First-principles data

Nb_6 cluster on low-cristobalite SiO2(101) with 4.9 single silanol groups per square nanometre, lowest form found, unreacted with the surface
functional: DFT (PBEsol)
remark: the same calculation in r2SCAN+rVV10 missed its lab check; rests on an intact structure that is metastable against reacting with the surface
E_b = [n E_adatom/slab − E_cluster/slab − (n − 1) E_slab]/n: 4.02 eV
E_f/atom, referenced to the bulk metal: 2.64 eV
fragmentation energy into adsorbed clusters of 4 and 2 atoms: 5.52 eV
fragmentation energy into adsorbed clusters of 3 and 3 atoms: 5.49 eV

Ru (P6$_{3}$/mmc, #194), Cl-F pair (both atoms off-center substitutionals on Ru sites), 96-site supercell, 2.56 Å apart, on lattice sites 2.65 Å apart, sharing no host neighbours, Cl beside 4 Ru, F beside 3 Ru
functional: r2SCAN meta-GGA
minimum F-Ru distance: 2.09 Å
F off-site displacement: 0.84 Å

interstitial H near the interface of Si3N4 on Si(111), 3.1 Å into the amorphous Si3N4 from interface 2, bonded to 2 Si at charge +1, bonded to 1 Si at charge -1
functional: HISS
remark: one site in one model; shallow levels aren't counted; includes a wider rearrangement of the stack
charge state of lowest formation energy over the whole Si band gap: 1 e

protonolysis reaction BClI2(g) + HI(g) → BI3(g) + HCl(g)
functional: ωB97X-D3(BJ)
length of the reacting B–Cl bond in the first reactant: 1.73 Å
first-reactant Mayer bond order for the B–Cl bond that undergoes reaction: 1.36
Hirshfeld charge of B in the first reactant: 0.06 e
second reactant's reacting H–I bond length: 1.61 Å
H–I Mayer bond order in the second reactant (reacting bond): 0.99